r2SCAN+rVV10 run on one Sr atom on free-standing monolayer 1T-HfSe2 with two Se vacancies, one in each face and as close as they can be, where it lands, in a periodic sheet of 46 atoms finished: HOMO energy relative to the vacuum level on the atom's side = -3.97 eV, bottom empty electronic level, measured from the vacuum level on the side where the atom sits = -3.85 eV
r2SCAN+rVV10 run on one zirconium atom on free-standing monolayer 1H-MoSe2 with oxygen in place of one selenium of the upper face, adsorbed state reached from the upper face, periodic substrate layer of 81 atoms finished: HOMO energy relative to the vacuum level on the atom's side = -4.11 eV, bottom empty electronic level, measured from the vacuum level on the side where the atom sits = -3.80 eV
HSE06+rVV10 on r2SCAN+rVV10 geometries run on one Nb atom on a free-standing 1H-WS2 sheet missing one complete WS_6 trigonal prism, adatom at its adsorption site, supercell with 74 sheet atoms finished: HOMO energy relative to the vacuum level on the atom's side = -5.99 eV, bottom empty electronic level, measured from the vacuum level on the side where the atom sits = -5.12 eV
HSE06+rVV10 on r2SCAN+rVV10 geometries run on Cs adatom on freestanding 1H-MoS2 (monolayer) with a triple S-column vacancy around one ring, adatom at its adsorption site, supercell with 75 sheet atoms finished: HOMO energy relative to the vacuum level on the atom's side = -5.10 eV, bottom empty electronic level, measured from the vacuum level on the side where the atom sits = -4.14 eV